Relaxed structures from a DFT study of these cases:
- Cu on Si's site with added H near the interface of SiO2 on Si(001)
- Cu on Si's site near the interface of SiO2 on Si(001)

They can include metastable forms and reference structures, such as a clean host or a free molecule. Learned potentials proposed many of the starting structures, and made any amorphous part.

A periodic cell (CuH6O86Si165, net moment 1 μB), relaxed in r2SCAN:
258
Lattice="12.1738 0 0 0 12.1738 0 -0.3008 0.1299 29.8115" pbc="T T T"
O 5.958 6.053 0.097
Si 9.331 11.238 0.115
O 3.791 1.385 0.201
Si 2.447 8.941 0.387
Si 2.24 0.919 0.525
O 10.391 10.075 0.468
Si 4.47 5.536 0.634
Si 11.712 7.672 0.623
Si 7.087 10.552 0.623
Si 5.27 1.915 0.685
Si 11.883 3.904 0.719
Si 7.442 6.602 0.672
Si 9.536 3.271 0.886
O 9.847 0.283 1.031
Si 2.297 10.976 1.66
Si 3.494 7.327 1.809
Si 6.089 0.071 1.912
Si 1.092 2.43 1.935
Si 7.173 8.574 1.926
Si 10.885 9.423 1.914
Si 8.387 4.949 2.037
Si 12.076 5.862 1.975
Si 4.798 3.722 2.068
Si 9.633 1.389 2.222
Si 0.492 10.414 3.148
Si 4.142 11.556 3.127
Si 1.74 6.635 3.248
Si 5.291 7.997 3.233
Si 2.891 3.13 3.311
Si 9.011 9.082 3.317
Si 7.768 0.686 3.432
Si 11.56 1.784 3.44
Si 6.611 4.273 3.414
Si 10.221 5.55 3.381
Si 1.094 8.546 4.53
Si 3.515 1.205 4.556
Si 5.953 6.17 4.642
Si 4.702 9.798 4.607
Si 10.847 3.675 4.689
Si 2.335 4.913 4.713
Si 8.405 10.949 4.651
Si 12.106 12.109 4.706
Si 7.157 2.471 4.798
Si 9.617 7.338 4.754
Si 1.759 0.587 6.019
Si 5.277 1.83 6.039
Si 0.494 4.299 6.039
Si 4.16 5.526 6.045
Si 11.493 7.967 6.007
Si 2.889 9.152 5.97
Si 6.538 10.372 5.978
Si 10.235 11.548 6.008
Si 9.026 3.068 6.067
Si 7.76 6.738 6.052
Si 1.132 2.443 7.349
Si 9.629 1.205 7.358
Si 4.712 3.678 7.405
Si 8.383 4.9 7.4
Si 12.07 6.13 7.38
Si 3.519 7.354 7.382
Si 7.133 8.576 7.376
Si 10.858 9.765 7.394
Si 2.317 10.943 7.405
Si 5.933 12.174 7.378
Si 7.781 0.632 8.702
Si 11.476 1.805 8.671
Si 10.231 5.519 8.721
Si 8.976 9.204 8.688
Si 2.89 3.09 8.79
Si 6.551 4.281 8.754
Si 1.71 6.716 8.761
Si 5.335 7.951 8.766
Si 0.491 10.353 8.793
Si 4.131 11.553 8.779
Si 10.881 3.627 10.004
Si 9.541 7.371 10.006
Si -0.094 0.048 10.108
Si 3.537 1.245 10.112
Si 7.192 2.448 10.074
Si 5.905 6.1 10.124
Si 8.4 11.018 10.09
Si 2.287 4.921 10.184
Si 1.062 8.491 10.153
Si 4.725 9.739 10.169
Si 5.388 1.85 11.45
Si 9.059 3.076 11.363
Si 7.773 6.726 11.414
Si 11.312 7.898 11.427
Si 10.233 11.661 11.447
Si 1.719 0.66 11.493
Si 0.42 4.273 11.498
Si 2.889 9.065 11.53
Si 6.59 10.395 11.47
Si 4.122 5.513 11.573
Si 11.19 5.842 12.617
Si 8.718 4.978 12.685
Si 10.794 9.786 12.734
Si 6.011 0.063 12.836
Si 9.712 1.359 12.822
Si 7.181 8.545 12.79
Si 2.306 10.95 12.793
Si 1.224 2.515 12.893
Si 4.924 3.677 12.854
Si 3.408 7.26 13.015
Si 9.003 9.21 14.125
Si 0.434 10.357 14.094
Si 4.146 11.548 14.129
Si 7.872 0.766 14.161
Si 11.538 2.014 14.239
Si 6.814 4.299 14.214
Si 5.352 7.965 14.158
Si 3.134 3.03 14.289
Cu 1.603 6.675 14.424
Si 11.535 6.081 14.869
Si 6.092 6.183 15.448
Si 8.397 11.074 15.443
Si -0.125 12.213 15.434
Si 4.774 9.778 15.546
Si 3.631 1.101 15.632
Si 2.581 4.887 15.603
Si 9.841 7.556 15.567
Si 0.892 8.564 15.588
Si 7.28 2.452 15.736
Si 11.142 3.848 15.748
Si 8.025 6.631 16.648
Si 1.784 0.113 16.8
Si 2.8 9.315 16.781
Si 6.452 10.948 16.769
Si 10.255 11.561 16.791
Si 9.029 3.647 16.893
Si 5.604 1.092 16.98
Si 4.418 5.571 16.97
Si 0.862 4.338 17.097
Si 11.211 8.694 17.083
O 8.382 5.127 17.177
O 2.269 10.789 17.279
O 10.736 10.181 17.554
H 4.902 4.356 17.698
O 0.553 5.817 17.733
H 9.93 0.407 17.823
O 7.858 7.676 17.889
O 3.064 8.384 18.117
O 1.294 0.804 18.194
O 6.908 10.203 18.175
O 9.376 3.173 18.424
O 1.216 3.419 18.399
O 11.412 7.919 18.503
Si 4.174 7.288 18.618
Si 7.032 8.712 18.804
Si 11.835 6.425 18.931
O 5.535 8.126 18.94
Si 1.666 2.059 19.133
O 10.512 5.522 19.108
Si 4.712 1.306 19.213
O 3.273 2.081 19.328
Si 9.784 4.181 19.638
O 4.488 11.96 19.803
O 3.773 6.65 20.069
O 5.706 2.121 20.199
O 0.578 6.481 20.241
O 7.839 8.817 20.198
O 0.848 1.894 20.523
O 10.847 3.39 20.53
O 8.482 4.639 20.452
H 2.219 11.047 20.502
O 6.114 5.694 20.785
Si 3.551 11.374 21.015
O 8.061 1.462 21.082
O 8.75 11.124 21.131
O 10.636 0.838 21.172
Si 11.591 2.157 21.23
Si 4.725 6.324 21.35
Si 6.619 2.027 21.529
Si 7.325 4.925 21.522
H 2.179 8.576 21.529
Si 8.127 9.687 21.53
Si 9.147 0.415 21.661
O 4.172 10.025 21.664
Si 0.614 6.961 21.772
O 6.798 3.516 22.132
O 11.387 7.717 22.062
O 1.901 7.874 22.12
O 3.43 0.324 22.173
O 5.109 7.662 22.168
O 4.024 5.212 22.292
O 6.712 9.833 22.292
O 9.182 8.994 22.522
Si 5.244 9.217 22.567
O 5.919 1.082 22.657
O 0.714 5.633 22.684
O 11.807 2.609 22.769
O 7.824 5.848 22.759
O 3.918 2.666 23.148
Si 4.381 1.126 23.2
O 9.994 4.54 23.223
Si 10.411 8.241 23.226
O 9.027 0.499 23.275
Si 3.887 4.216 23.556
Si 11.013 3.473 23.886
Si 8.989 5.638 23.862
O 9.8 7.013 24.099
Si 1.071 5.262 24.207
O 11.273 9.173 24.239
O 4.985 9.399 24.164
O 2.463 4.474 24.266
O 11.289 0.201 24.465
Si 9.841 0.902 24.601
O 4.252 0.441 24.67
O 5.044 4.494 24.664
O 10.089 2.488 24.769
O -0.08 4.272 24.788
O 1.696 11.976 24.953
O 1.141 6.627 25.05
O 4.798 7.033 25.115
O 8.398 5.114 25.265
Si 5.43 8.485 25.432
O 7.057 8.477 25.589
Si 0.221 12.139 25.605
Si 3.088 12.268 25.746
Si 4.937 5.601 25.842
O 9.047 0.413 25.896
Si 11.171 9.374 25.852
O 9.579 9.415 26.121
O -0.242 10.742 26.322
O 0.31 1.312 26.544
Si 1.114 7.365 26.483
O 2.251 8.518 26.486
O 11.858 8.121 26.636
Si 8.055 9.247 26.619
O 2.905 1.388 26.715
Si 7.742 5.061 26.733
O 6.271 5.728 26.735
O 3.314 10.998 26.717
O 3.664 5.239 26.751
O 7.43 10.731 26.817
O 4.811 8.959 26.857
O 7.448 3.537 27.169
Si 3.318 9.47 27.238
Si 8.249 12.078 27.181
Si 1.55 1.923 27.438
O 1.737 3.543 27.595
O 1.386 6.209 27.607
O 7.235 1.022 27.74
Si 2.47 4.996 27.803
O 8.716 5.856 27.762
O 8.134 8.449 28.021
Si 7.259 2.502 28.388
O 9.292 11.728 28.366
Si 8.717 7.135 28.79
O 3.009 9.37 28.828
O 1.254 1.208 28.864
H -0.193 4.278 29.122
O 5.866 2.606 29.226
H 6.003 10.47 29.188
O 8.532 2.773 29.342
O 3.156 5.125 29.266
O 10.248 7.415 29.312
O 0.649 8.45 29.8

A periodic cell (CuH6O86Si165, charge -1), relaxed in r2SCAN:
258
Lattice="12.1738 0 0 0 12.1738 0 -0.3008 0.1299 29.8115" pbc="T T T"
O 0.963 8.331 -0.002
O 5.97 6.08 0.094
Si 9.35 11.247 0.121
O 3.809 1.394 0.203
Si 2.459 8.954 0.401
Si 2.26 0.924 0.537
O 10.404 10.082 0.484
Si 4.484 5.558 0.632
Si 11.727 7.679 0.635
Si 7.104 10.57 0.628
Si 5.29 1.927 0.684
Si 11.9 3.914 0.727
Si 7.459 6.623 0.667
Si 9.553 3.286 0.891
O 9.872 0.302 1.02
Si 2.312 10.986 1.68
Si 3.509 7.342 1.82
Si 6.102 0.086 1.92
Si 1.108 2.437 1.939
Si 7.194 8.593 1.931
Si 10.898 9.429 1.93
Si 8.404 4.969 2.031
Si 12.092 5.871 1.985
Si 4.817 3.74 2.06
Si 9.651 1.4 2.22
Si 4.158 11.569 3.143
Si 5.313 8.015 3.24
Si 0.499 10.425 3.165
Si 2.908 3.151 3.305
Si 1.752 6.65 3.26
Si 9.025 9.101 3.336
Si 7.789 0.698 3.432
Si 11.572 1.792 3.445
Si 6.631 4.29 3.409
Si 10.233 5.563 3.387
Si 1.105 8.558 4.545
Si 3.525 1.231 4.556
Si 5.973 6.183 4.641
Si 4.728 9.812 4.626
Si 10.86 3.684 4.691
Si 2.345 4.923 4.72
Si 8.418 10.973 4.674
Si 12.1 12.119 4.723
Si 7.184 2.487 4.79
Si 9.63 7.351 4.765
Si 1.756 0.623 6.01
Si 5.306 1.842 6.021
Si 0.498 4.318 6.048
Si 4.179 5.537 6.039
Si 11.498 7.987 6.024
Si 2.906 9.168 5.976
Si 6.562 10.384 6.012
Si 9.047 3.078 6.077
Si 7.775 6.742 6.063
Si 10.232 11.576 6.054
Si 9.637 1.245 7.418
Si 1.112 2.461 7.367
Si 4.746 3.682 7.38
Si 8.409 4.905 7.411
Si 12.071 6.149 7.394
Si 3.535 7.36 7.379
Si 7.161 8.569 7.403
Si 10.847 9.777 7.422
Si 2.33 10.986 7.378
Si 5.944 12.204 7.391
Si 7.774 0.657 8.749
Si 2.925 3.078 8.736
Si 6.577 4.274 8.747
Si 11.467 1.885 8.759
Si 10.239 5.54 8.758
Si 1.72 6.736 8.752
Si 5.35 7.947 8.774
Si 8.994 9.16 8.758
Si 0.5 10.434 8.753
Si 4.129 11.581 8.768
Si 12.069 0.085 10.139
Si 3.52 1.259 10.115
Si 7.179 2.48 10.138
Si 10.886 3.729 10.13
Si 2.337 4.891 10.104
Si 5.964 6.089 10.114
Si 9.578 7.331 10.128
Si 1.08 8.582 10.068
Si 4.716 9.758 10.138
Si 8.375 10.999 10.095
Si 11.424 7.975 11.419
Si 10.198 11.635 11.436
Si 1.708 0.705 11.531
Si 5.335 1.868 11.493
Si 9.032 3.131 11.46
Si 0.547 4.353 11.521
Si 4.154 5.474 11.486
Si 7.763 6.695 11.516
Si 2.877 9.094 11.476
Si 6.547 10.395 11.469
Si 9.615 1.3 12.788
Si 0.087 6.288 12.793
Si 3.357 7.202 12.83
Si 7.066 8.541 12.807
Si 10.767 9.79 12.758
Si 2.259 10.956 12.777
Si 5.943 12.221 12.844
Si 4.728 3.664 12.905
Si 8.457 4.897 12.918
Si 1.155 2.549 12.965
Si 10.426 5.612 14.145
Si 8.915 9.188 14.104
Si 0.421 10.343 14.117
Si 4.076 11.549 14.133
Si 7.79 0.751 14.164
Si 11.408 1.883 14.189
Si 5.197 7.94 14.167
Si 6.557 4.25 14.275
Si 2.979 3.138 14.449
Cu 1.716 6.702 14.367
Si 9.716 7.436 15.433
Si 8.337 11.053 15.425
Si 10.748 3.709 15.528
Si 5.974 6.193 15.483
Si 0.978 8.533 15.513
Si 11.985 12.155 15.461
Si 3.529 1.112 15.614
Si 4.663 9.772 15.567
Si 7.069 2.392 15.744
Si 2.579 5.113 15.79
Si 7.931 6.624 16.642
O 11.938 3.777 16.659
Si 6.393 10.91 16.733
Si 1.714 0.172 16.813
Si 10.215 11.374 16.794
Si 8.777 3.582 16.856
Si 11.277 8.491 16.864
Si 2.696 9.402 16.863
Si 5.486 1.01 16.964
Si 4.436 5.601 17.13
O 8.224 5.1 17.173
Si 0.958 4.614 17.41
O 10.638 9.9 17.407
O 2.234 10.892 17.405
H 9.931 0.107 17.937
H 5.003 4.461 17.916
O 7.776 7.649 17.903
O 1.232 1.028 18.116
O 6.904 10.209 18.147
O 11.585 7.641 18.218
O 3.015 8.444 18.184
O 9.225 3.104 18.364
O 1.499 3.626 18.611
Si 11.933 6.149 18.735
Si 4.153 7.377 18.678
Si 7.014 8.736 18.809
O 10.492 5.407 18.932
O 5.501 8.219 19.032
Si 4.743 1.215 19.227
Si 1.724 2.139 19.173
O 3.308 1.957 19.43
Si 9.738 4.116 19.532
O 4.574 11.88 19.856
O 5.778 2.055 20.156
O 0.511 6.311 20.157
O 3.747 6.768 20.164
O 7.851 8.849 20.188
O 10.799 3.313 20.423
O 8.496 4.651 20.411
O 0.863 1.904 20.53
H 2.251 11.045 20.512
O 6.124 5.733 20.744
Si 3.581 11.335 21.041
O 8.126 1.514 21.124
O 8.729 11.153 21.136
O 10.673 0.805 21.2
Si 11.589 2.153 21.192
H 2.446 7.972 21.151
Si 4.761 6.347 21.374
Si 6.65 2.034 21.51
Si 7.335 4.941 21.468
Si 8.136 9.703 21.526
Si 0.566 6.926 21.636
Si 9.175 0.422 21.681
O 4.196 9.995 21.709
O 1.734 8.029 21.797
O 11.337 7.629 22.02
O 6.775 3.543 22.076
O 3.475 0.297 22.196
O 4.064 5.207 22.284
O 5.148 7.645 22.252
O 6.74 9.821 22.326
O 9.214 9.022 22.5
O 0.78 5.66 22.629
Si 5.272 9.214 22.609
O 5.959 1.102 22.658
O 11.795 2.665 22.715
O 7.817 5.855 22.723
Si 4.422 1.123 23.201
O 3.942 2.66 23.152
O 9.984 4.566 23.203
Si 10.417 8.222 23.19
O 9.055 0.487 23.299
Si 3.913 4.212 23.548
Si 11.022 3.512 23.849
Si 8.97 5.655 23.839
O 9.767 7.034 24.093
O 2.485 4.482 24.243
Si 1.105 5.292 24.154
O 11.31 9.14 24.194
O 5.014 9.412 24.208
O 11.34 0.235 24.446
Si 9.888 0.924 24.599
O 4.303 0.456 24.686
O 10.123 2.515 24.749
O -0.065 4.321 24.736
O 5.065 4.5 24.661
O 1.745 11.988 24.947
O 1.195 6.651 25.012
O 4.806 7.039 25.143
O 8.379 5.126 25.243
Si 5.453 8.485 25.465
O 7.081 8.466 25.612
Si 0.264 12.143 25.585
Si 3.132 12.274 25.749
Si 4.949 5.597 25.847
Si 11.205 9.364 25.803
O 9.124 0.443 25.918
O 9.613 9.415 26.081
O -0.207 10.732 26.27
O 0.346 1.3 26.548
Si 1.146 7.364 26.456
O 2.283 8.517 26.495
O 11.887 8.117 26.602
Si 8.098 9.259 26.606
O 2.94 1.386 26.728
Si 7.754 5.074 26.725
O 3.677 5.215 26.747
O 3.347 10.998 26.717
O 6.276 5.724 26.75
O 7.48 10.749 26.783
O 4.839 8.958 26.893
O 7.479 3.547 27.167
Si 8.296 12.091 27.176
Si 3.342 9.474 27.253
Si 1.579 1.912 27.448
O 1.755 3.534 27.611
O 1.396 6.199 27.575
O 7.276 1.031 27.732
O 8.731 5.883 27.741
Si 2.482 4.992 27.8
O 8.189 8.484 28.02
Si 7.287 2.51 28.385
O 9.319 11.72 28.37
Si 8.739 7.154 28.784
O 3.017 9.389 28.839
O 1.277 1.195 28.871
H -0.176 4.29 29.13
O 5.888 2.603 29.218
H 6.027 10.487 29.188
O 8.555 2.788 29.342
O 3.165 5.153 29.261
O 10.269 7.418 29.317

A periodic cell (CuH6O86Si165, charge +1), relaxed in HSE06:
258
Lattice="12.1738 0 0 0 12.1738 0 -0.3008 0.1299 29.8115" pbc="T T T"
O 0.962 8.349 0.049
O 5.978 6.103 0.145
Si 9.366 11.284 0.137
O 3.818 1.397 0.266
Si 2.458 8.973 0.424
O 10.424 10.132 0.524
Si 2.265 0.943 0.572
Si 5.3 1.936 0.724
Si 4.487 5.577 0.652
Si 7.467 6.643 0.701
Si 11.72 7.704 0.663
Si 7.126 10.592 0.662
Si 11.904 3.934 0.774
Si 9.559 3.314 0.935
O 9.863 0.342 1.043
Si 2.324 11.003 1.711
Si 3.519 7.363 1.842
Si 6.118 0.099 1.958
Si 1.114 2.456 1.978
Si 12.097 5.897 2.017
Si 7.21 8.616 1.964
Si 10.908 9.46 1.956
Si 4.824 3.76 2.085
Si 8.413 4.995 2.073
Si 9.655 1.422 2.251
Si 0.518 10.441 3.192
Si 4.173 11.582 3.17
Si 2.92 3.168 3.33
Si 1.766 6.667 3.279
Si 5.325 8.033 3.259
Si 6.638 4.307 3.436
Si 10.245 5.584 3.418
Si 9.041 9.124 3.367
Si 7.801 0.713 3.47
Si 11.58 1.806 3.474
Si 3.541 1.248 4.576
Si 1.126 8.573 4.563
Si 4.749 9.826 4.646
Si 10.873 3.704 4.714
Si 2.363 4.942 4.737
Si 5.991 6.203 4.661
Si 8.442 10.993 4.708
Si 12.123 12.134 4.746
Si 7.197 2.507 4.819
Si 9.651 7.372 4.791
Si 1.777 0.641 6.032
Si 5.316 1.86 6.04
Si 11.524 8 6.039
Si 2.928 9.181 5.989
Si 6.584 10.392 6.032
Si 9.061 3.101 6.101
Si 0.519 4.333 6.059
Si 4.198 5.556 6.052
Si 7.796 6.759 6.083
Si 10.264 11.597 6.081
Si 5.971 0.043 7.393
Si 9.677 1.276 7.435
Si 1.14 2.486 7.382
Si 4.766 3.706 7.396
Si 8.429 4.929 7.438
Si -0.073 6.161 7.404
Si 3.56 7.376 7.388
Si 7.189 8.582 7.426
Si 10.876 9.784 7.433
Si 2.351 10.994 7.387
Si 7.811 0.666 8.731
Si 11.51 1.922 8.786
Si 2.949 3.105 8.753
Si 6.591 4.288 8.769
Si 10.279 5.549 8.77
Si 1.75 6.751 8.758
Si 5.37 7.951 8.788
Si 9.029 9.175 8.773
Si 0.525 10.435 8.762
Si 4.153 11.593 8.763
Si -0.079 0.092 10.124
Si 3.562 1.274 10.098
Si 7.238 2.48 10.115
Si 2.369 4.929 10.127
Si 5.981 6.108 10.147
Si 9.609 7.331 10.125
Si 1.111 8.58 10.08
Si 4.767 9.776 10.131
Si 8.411 11.024 10.088
Si 10.931 3.771 10.179
Si 5.406 1.848 11.443
Si 11.439 8.015 11.429
Si 10.222 11.69 11.429
Si 1.741 0.713 11.479
Si 9.069 3.131 11.467
Si 7.809 6.685 11.515
Si 2.905 9.135 11.469
Si 6.592 10.406 11.459
Si 0.625 4.392 11.591
Si 4.162 5.452 11.552
Si 10.768 9.838 12.722
Si 2.318 10.996 12.747
Si 9.671 1.33 12.824
Si 3.564 7.331 12.841
Si 7.158 8.549 12.766
Si 6.003 12.228 12.825
Si 1.214 2.519 12.931
Si 4.819 3.6 12.88
Si 8.454 4.873 12.911
Si -0.042 6.326 12.875
Si 0.447 10.383 14.025
Si 8.954 9.217 14.094
Si 4.155 11.505 14.1
Si 7.832 0.75 14.164
Si 11.495 1.929 14.201
Si 10.362 5.544 14.2
Si 5.375 7.93 14.195
Si 3.096 2.907 14.347
Si 6.605 4.205 14.292
Cu 1.806 6.509 14.323
Si 0.965 8.461 15.249
Si 9.654 7.412 15.392
Si 8.355 11.059 15.431
Si -0.126 12.181 15.421
Si 5.976 6.115 15.505
Si 4.78 9.751 15.515
Si 3.608 0.977 15.645
Si 10.953 3.741 15.62
Si 2.665 4.806 15.613
Si 7.16 2.373 15.763
Si 2.802 9.171 16.65
Si 7.927 6.587 16.667
Si 10.276 11.4 16.716
Si 11.246 8.419 16.777
Si 6.43 10.911 16.775
Si 1.768 12.137 16.796
Si 8.914 3.558 16.881
Si 0.766 4.247 16.89
Si 5.543 1.014 17.014
O 8.316 5.066 17.106
Si 4.405 5.416 17.091
O 2.138 10.577 17.141
O 10.799 9.919 17.182
O 0.552 5.641 17.685
H 5.051 4.268 17.792
O 7.829 7.603 17.93
H 10.036 12.233 17.922
O 1.027 3.117 18.036
O 3.03 8.217 17.963
O 11.46 7.769 18.243
O 6.895 10.143 18.152
O 1.377 0.555 18.258
O 9.248 3.114 18.415
Si 4.151 7.216 18.614
Si 11.786 6.301 18.812
Si 6.998 8.667 18.814
O 10.423 5.458 18.941
O 5.488 8.098 18.884
Si 1.595 1.965 19.011
Si 4.601 1.303 19.218
O 3.196 2.152 19.219
Si 9.701 4.162 19.581
O 4.303 11.985 19.811
O 3.732 6.721 20.122
O 5.622 2.091 20.191
O 0.415 6.379 20.182
O 7.776 8.817 20.212
O 0.769 1.924 20.398
O 8.44 4.678 20.419
O 10.785 3.409 20.467
H 2.114 11.005 20.642
O 6.102 5.759 20.783
O 10.577 0.865 21.122
O 7.995 1.449 21.088
H 2.429 7.967 21.107
O 8.713 11.131 21.128
Si 3.451 11.386 21.088
Si 11.537 2.177 21.159
Si 4.725 6.365 21.381
Si 6.553 2.024 21.512
Si 7.294 4.94 21.506
Si 8.099 9.694 21.539
Si 9.108 0.424 21.657
Si 0.54 6.99 21.666
O 1.722 8.082 21.745
O 4.197 10.103 21.719
O 6.738 3.528 22.064
O 11.33 7.702 22.057
O 3.363 0.371 22.214
O 5.056 7.707 22.201
O 4.035 5.235 22.295
O 6.709 9.83 22.333
O 9.171 9.011 22.508
O 0.785 5.721 22.634
Si 5.229 9.26 22.615
O 5.865 1.104 22.661
O 11.784 2.643 22.686
O 7.789 5.821 22.768
Si 4.339 1.156 23.228
O 3.896 2.7 23.181
O 9.979 4.567 23.197
Si 10.38 8.247 23.227
O 9.044 0.514 23.271
Si 3.889 4.251 23.572
Si 11.018 3.502 23.826
Si 8.968 5.64 23.863
O 9.747 7.029 24.091
Si 1.082 5.327 24.162
O 11.251 9.165 24.239
O 4.985 9.42 24.212
O 2.473 4.546 24.267
O 11.304 0.239 24.486
Si 9.854 0.933 24.597
O 4.238 0.473 24.698
O 10.113 2.519 24.727
O -0.067 4.314 24.699
O 5.052 4.534 24.665
O 1.133 6.673 25.035
O 1.696 12.005 24.986
O 4.8 7.061 25.171
O 8.411 5.115 25.277
Si 5.428 8.514 25.484
O 7.051 8.516 25.646
Si 0.223 12.158 25.633
Si 3.085 0.117 25.778
O 9.065 0.465 25.904
Si 4.95 5.615 25.864
Si 11.171 9.381 25.85
O 9.584 9.424 26.135
O -0.247 10.749 26.314
Si 1.12 7.381 26.481
O 2.255 8.532 26.518
O 0.318 1.31 26.602
O 11.866 8.137 26.639
Si 7.764 5.086 26.75
O 6.289 5.736 26.744
Si 8.068 9.283 26.653
O 3.306 11.018 26.743
O 2.909 1.403 26.755
O 3.691 5.218 26.775
O 7.468 10.775 26.845
O 4.804 8.99 26.903
O 7.479 3.571 27.215
Si 8.291 12.119 27.201
Si 3.31 9.495 27.27
Si 1.559 1.934 27.481
O 1.751 3.555 27.645
O 1.402 6.211 27.586
O 7.29 1.06 27.781
Si 2.488 5.009 27.818
O 8.727 5.905 27.769
O 8.158 8.495 28.059
Si 7.293 2.537 28.43
O 9.329 11.756 28.387
Si 8.734 7.172 28.808
O 1.281 1.23 28.916
O 2.998 9.407 28.86
H -0.171 4.301 29.177
H 6.026 10.504 29.241
O 5.899 2.613 29.269
O 3.171 5.184 29.282
O 8.552 2.834 29.392
O 10.256 7.444 29.359
